Calculated properties

MnPtCu2 (P4/mmm), at 7.5 GPa by HISS → density of states within about 0.2 eV of the Fermi level 0.145 states/eV per atom, spin polarisation near the Fermi level -4.80 %, largest spin moment on one atom 4.382 μB
La<sub>2</sub>S<sub>2</sub>HF (Pmmn, orthorhombic) by DFT (PBEsol) → energy relative to the P-6m2 order -2.775 meV/atom
Hg<sub>2</sub>CdTe<sub>3</sub> (F222, orthorhombic) by PET-OMAD-S (machine-learned potential) (remark: without LO-TO splitting) → highest zone-center phonon frequency 122 cm⁻¹
PuNTe (P4/nmm), +3% biaxial strain in the (001) plane by DFT (PBEsol) → net magnetic moment 1.16 μB per atom